C_O with added H near the a-HfO₂/a-InGaZnO₄ interface, at a depth of 3.1 Å in amorphous InGaZnO₄ from interface 1; hybrid DFT (HSE06) (remark: one site in one model; includes a wider rearrangement of the stack; an unsure charge correction; the passivant doesn't stay bonded at the defect; its depth differs with its charge; not checked against measurements); binding energy relative to interstitial H 5.8 Å into amorphous InGaZnO₄, bound positive, Fermi level at the amorphous InGaZnO₄ valence band edge 0.17 eV; binding energy (positive if bound) relative to interstitial H 5.8 Å into the amorphous InGaZnO₄, Fermi level at mid-gap of amorphous InGaZnO₄ 0.17 eV; energy to release H to an interstitial site 5.8 Å into amorphous InGaZnO₄, Fermi level at the CBM of amorphous InGaZnO₄ 0.17 eV